Computed values

Crystal & Symmetry & Functional & Remark & Energy of mixing ΔE_mix (reference states: Cs3Ag2Cl2Br3 and Cs3Au2Cl2Br3, both in space group I4/mmm) [meV/atom] \\
\hline
AgAuBr3Cl2Cs3 & I4mm, tetragonal & hybrid DFT (HSE06) & doubtful: the cell and its end members may not have kept one structure & 0.924 \\